formula, case, theory, remark, result
amorphous indium-gallium oxide (1:1 In:Ga), "Ga atom (bonded to 5 O; 3.34 Å from the defect) at interstitial H (charge -1; as a hydroxyl; nearest metals Ga at 2.3 Å, Ga at 2.5 Å, In at 2.6 Å, Ga at 2.6 Å and In at 2.9 Å)", r2SCAN, "such values missed their lab check; a learned potential made the glass; metals trap two of the electrons, and in HSE06 such forms are almost never as stable as charge +1; includes a lasting rearrangement of the glass", ⁷¹Ga quadrupole coupling constant (C_Q) -24.5 MHz; EFG tensor asymmetry 0.79
amorphous gallium-zinc oxide (1:5 Ga:Zn), "Ga atom (neighbours O at 1.82, 1.84 and 1.85 Å; H at 1.64 Å; nearest metal Zn at 2.89 Å; 1.64 Å from the defect) at an O vacancy holding one H (charge +1; as H on metal; the missing O was bonded to 1 Ga and 3 Zn; nearest metals Ga at 1.7 Å, Zn at 2.0 Å, Zn at 2.3 Å, Zn at 2.4 Å and Zn at 3.4 Å)", HSE06 on r2SCAN geometries, such values missed their lab check; a learned potential made the glass, ⁷¹Ga quadrupole coupling constant (C_Q) 9.6 MHz; EFG tensor asymmetry 0.61
amorphous indium-gallium oxide (1:5 In:Ga), "Ga atom (with a share of the trapped electrons; neighbours O at 1.89, 1.89 and 1.94 Å; nearest metal Ga at 2.49 Å; 4.55 Å from the defect) at an O vacancy holding one H (charge -1; as H on metal; the missing O was bonded to 3 Ga; nearest metals Ga at 1.6 Å, Ga at 1.8 Å, Ga at 2.5 Å, Ga at 3.4 Å and Ga at 3.6 Å)", HSE06 on r2SCAN geometries, "such values missed their lab check; a learned potential made the glass; metals trap two of the electrons, and in HSE06 such forms are almost never as stable as charge +1", ⁷¹Ga quadrupole coupling constant (C_Q) 16.2 MHz; EFG tensor asymmetry 0.62
amorphous gallium-zinc oxide (1:2 Ga:Zn), "Ga atom (with a share of the trapped electrons; neighbours O at 1.91 and 1.93 Å; nearest metal Zn at 2.57 Å; 2.3 Å from the defect) at an O vacancy holding one H (charge -1; as H on metal; the missing O was bonded to 1 Ga and 3 Zn; nearest metals Zn at 1.8 Å, Zn at 1.9 Å, Ga at 2.3 Å, Zn at 2.4 Å and Zn at 3.3 Å)", LAK on r2SCAN geometries, "such values missed their lab check; a learned potential made the glass; metals trap two of the electrons, and in HSE06 such forms are almost never as stable as charge +1; includes a lasting rearrangement of the glass", ⁷¹Ga quadrupole coupling constant (C_Q) 48.8 MHz; EFG tensor asymmetry 0.85
amorphous gallium-zinc oxide (5:1 Ga:Zn), "Ga atom (neighbours O at 1.87, 1.88, 1.90 and 1.92 Å; nearest metal Ga at 2.94 Å; 2.16 Å from the defect) at an O vacancy (charge +2; the missing O was bonded to 3 Ga; nearest metals Ga at 1.9 Å, Ga at 2.2 Å, Ga at 2.3 Å, Ga at 3.0 Å and Ga at 3.5 Å)", LAK on r2SCAN geometries, such values missed their lab check; a learned potential made the glass, ⁷¹Ga quadrupole coupling constant (C_Q) 30.9 MHz; EFG tensor asymmetry 0.12
amorphous Ga2O3, "Ga atom (bonded to 5 O; 2.39 Å from the defect) at an O vacancy holding two H (charge 0; as two H on metals; the missing O was bonded to 3 Ga; nearest metals Ga at 1.8 Å, Ga at 1.9 Å, Ga at 2.0 Å, Ga at 2.8 Å and Ga at 3.2 Å)", r2SCAN, such values missed their lab check; a learned potential made the glass, ⁷¹Ga quadrupole coupling constant (C_Q) -17.2 MHz; EFG tensor asymmetry 0.35
amorphous indium-gallium oxide (1:2 In:Ga), "Ga atom (bonded to 4 O; 3.42 Å from the defect) at interstitial H (charge -1; as H on metal; nearest metals In at 1.8 Å, In at 1.9 Å, Ga at 2.6 Å, Ga at 3.0 Å and Ga at 3.1 Å)", HSE06 on r2SCAN geometries, such values missed their lab check; a learned potential made the glass; usually not the lowest form at this charge; includes a lasting rearrangement of the glass, ⁷¹Ga quadrupole coupling constant (C_Q) 20.6 MHz
amorphous gallium-zinc oxide (1:1 Ga:Zn), "Ga atom (bonded to 4 O; 2.42 Å from the defect) at an O vacancy (charge +2; the missing O was bonded to 2 Ga and 1 Zn; nearest metals Zn at 1.8 Å, Ga at 2.0 Å, Ga at 2.4 Å, Ga at 3.0 Å and Zn at 3.2 Å)", HSE06 on r2SCAN geometries, "such values missed their lab check; a learned potential made the glass; the sign means little, as η is near 1", ⁷¹Ga quadrupole coupling constant (C_Q) 23.6 MHz
amorphous indium-gallium oxide (2:1 In:Ga), "Ga atom (neighbours O at 1.89, 1.89, 1.94, 2.04 and 2.04 Å; nearest metal Ga at 3.08 Å; 3.77 Å from the defect) at interstitial H (charge +1; as a hydroxyl; nearest metals In at 2.6 Å, In at 2.8 Å, In at 2.8 Å, Ga at 3.3 Å and In at 3.6 Å)", HSE06 on r2SCAN geometries, such values missed their lab check; a learned potential made the glass, ⁷¹Ga quadrupole coupling constant (C_Q) 21.0 MHz; EFG tensor asymmetry 0.66
amorphous In-Ga-Zn oxide (In:Ga:Zn = 1:3:2), "Ga atom (bonded to 4 O; 3.86 Å from the defect) at interstitial H (charge -1; as H on metal; nearest metals Zn at 1.7 Å, Zn at 1.7 Å, Ga at 2.6 Å, Ga at 3.0 Å and Zn at 3.6 Å)", r2SCAN, such values missed their lab check; a learned potential made the glass; usually not the lowest form at this charge, ⁷¹Ga quadrupole coupling constant (C_Q) -20.7 MHz; EFG tensor asymmetry 0.65
amorphous In-Ga-Zn-O (In:Ga:Zn = 2:1:1), "Ga atom (with a share of the trapped electrons; neighbours O at 1.85, 1.90 and 1.90 Å; nearest metal Ga at 2.43 Å; 1.11 Å from the defect) at an O vacancy (charge 0; the missing O was bonded to 1 In and 2 Ga; nearest metals Ga at 1.1 Å, Ga at 1.7 Å, In at 2.6 Å, In at 3.0 Å and Zn at 3.3 Å)", r2SCAN, such values missed their lab check; a learned potential made the glass, ⁷¹Ga quadrupole coupling constant (C_Q) 26.7 MHz; EFG tensor asymmetry 0.61
amorphous InGaZnO4 of low density (4.75 g/cm³), "Ga atom (bonded to 5 O; to 4 O without the defect; 2.41 Å from the defect) at interstitial H (charge +1; as a hydroxyl; nearest metals Ga at 2.4 Å, Zn at 2.6 Å, In at 2.7 Å, Ga at 3.2 Å and Zn at 3.3 Å)", r2SCAN, such values missed their lab check; a learned potential made the glass; includes a lasting rearrangement of the glass, ⁷¹Ga quadrupole coupling constant (C_Q) -29.6 MHz; EFG tensor asymmetry 0.79
amorphous In-Ga-Zn-O (In:Ga:Zn = 1:4:1), "Ga atom (bonded to 4 O; 3.02 Å from the defect) at interstitial H (charge -1; as a hydroxyl; nearest metals Ga at 2.3 Å, Zn at 2.6 Å, Ga at 2.6 Å, In at 2.8 Å and Zn at 2.9 Å)", r2SCAN, "such values missed their lab check; a learned potential made the glass; metals trap two of the electrons, and in HSE06 such forms are almost never as stable as charge +1; includes a lasting rearrangement of the glass", ⁷¹Ga quadrupole coupling constant (C_Q) -14.7 MHz; EFG tensor asymmetry 0.54
amorphous In-Ga-Zn-O (In:Ga:Zn = 5:1:3), "Ga atom (bonded to 4 O; 2.38 Å from the defect) at interstitial H (charge +1; as a hydroxyl; nearest metals Zn at 2.4 Å, Ga at 2.4 Å, In at 2.4 Å, In at 2.5 Å and Zn at 2.6 Å)", LAK on r2SCAN geometries, such values missed their lab check; a learned potential made the glass, ⁷¹Ga quadrupole coupling constant (C_Q) -7.9 MHz
amorphous In-Ga-Zn oxide (In:Ga:Zn = 1:2:1), "Ga atom (bonded to 4 O at 1.83 to 1.89 Å), defect-free, quenched sample 7", r2SCAN, such values missed their lab check; a learned potential made the glass, ⁷¹Ga quadrupole coupling constant (C_Q) 9.0 MHz; EFG tensor asymmetry 0.71
amorphous In-Ga-Zn-O (In:Ga:Zn = 1:3:6), "Ga atom (bonded to 4 O; 3.96 Å from the defect) at an O vacancy holding one H (charge -1; as H on metal; the missing O was bonded to 1 Ga and 3 Zn; nearest metals Zn at 1.9 Å, Zn at 2.0 Å, Ga at 2.1 Å, Zn at 2.7 Å and Ga at 2.8 Å)", LAK on r2SCAN geometries, "such values missed their lab check; a learned potential made the glass; metals trap two of the electrons, and in HSE06 such forms are almost never as stable as charge +1", ⁷¹Ga quadrupole coupling constant (C_Q) 21.0 MHz
amorphous In-Ga-Zn-O (In:Ga:Zn = 1:1:2), "Ga atom (bonded to 4 O; 3.61 Å from the defect) at an O vacancy holding one H (charge -1; as H on metal; the missing O was bonded to 1 In and 3 Zn; nearest metals Zn at 1.7 Å, In at 1.8 Å, Zn at 2.2 Å, Zn at 2.5 Å and Zn at 3.5 Å)", HSE06 on r2SCAN geometries, "such values missed their lab check; a learned potential made the glass; it may ionize in a larger cell; metals trap two of the electrons, and in HSE06 such forms are almost never as stable as charge +1", ⁷¹Ga quadrupole coupling constant (C_Q) -17.2 MHz
amorphous gallium-zinc oxide (2:1 Ga:Zn), "Ga atom (with a share of the trapped electrons; neighbours O at 1.88, 1.89, 2.17 and 2.28 Å; nearest metal Zn at 2.30 Å; 2.79 Å from the defect) at an O vacancy holding one H (charge -1; as H on metal; the missing O was bonded to 3 Ga; nearest metals Ga at 1.5 Å, Ga at 2.0 Å, Zn at 2.7 Å, Ga at 2.8 Å and Zn at 3.4 Å)", HSE06 on r2SCAN geometries, "such values missed their lab check; a learned potential made the glass; metals trap two of the electrons; the sign means little, as η is near 1", ⁷¹Ga quadrupole coupling constant (C_Q) 36.2 MHz; EFG tensor asymmetry 0.95
amorphous In-Ga-Zn-O (In:Ga:Zn = 3:1:1), "Ga atom (with a share of the trapped electrons; neighbours O at 1.89, 1.91 and 1.95 Å; nearest metal In at 2.66 Å; 1.62 Å from the defect) at an O vacancy holding one H (charge -1; as H on metal; the missing O was bonded to 3 In and 1 Ga; nearest metals Ga at 1.6 Å, In at 1.8 Å, In at 2.3 Å, In at 2.7 Å and In at 3.4 Å)", HSE06 on r2SCAN geometries, "such values missed their lab check; a learned potential made the glass; metals trap two of the electrons, and in HSE06 such forms are almost never as stable as charge +1", ⁷¹Ga quadrupole coupling constant (C_Q) -20.2 MHz; EFG tensor asymmetry 0.89
amorphous In-Ga-Zn-O (In:Ga:Zn = 10:1:1), "Ga atom (bonded to 4 O; to 5 O without the defect; 3.81 Å from the defect) at interstitial H (charge -1; as a hydroxyl; nearest metals In at 2.5 Å, In at 2.6 Å, In at 2.7 Å, In at 2.7 Å and In at 3.0 Å)", LAK on r2SCAN geometries, "such values missed their lab check; a learned potential made the glass; it may ionize in a larger cell; metals trap two of the electrons, and in HSE06 such forms are almost never as stable as charge +1; includes a lasting rearrangement of the glass", ⁷¹Ga quadrupole coupling constant (C_Q) 26.4 MHz
amorphous indium-gallium oxide (3:1 In:Ga), "Ga atom (bonded to 4 O at 1.82 to 1.89 Å) (the higher in coupling of 2 such), defect-free, melt-quenched sample 6", r2SCAN, "such values missed their lab check; a learned potential made the glass; the sign means little, as η is near 1", ⁷¹Ga quadrupole coupling constant (C_Q) 25.1 MHz; EFG tensor asymmetry 0.93
amorphous In-Ga-Zn-O (In:Ga:Zn = 2:3:1), "Ga atom (bonded to 4 O; 3.40 Å from the defect) at an O vacancy (charge +2; the missing O was bonded to 2 In and 1 Ga; nearest metals In at 2.1 Å, In at 2.4 Å, Ga at 2.8 Å, Ga at 3.1 Å and Zn at 3.3 Å)", r2SCAN, such values missed their lab check; a learned potential made the glass; includes a lasting rearrangement of the glass, ⁷¹Ga quadrupole coupling constant (C_Q) 16.0 MHz; EFG tensor asymmetry 0.77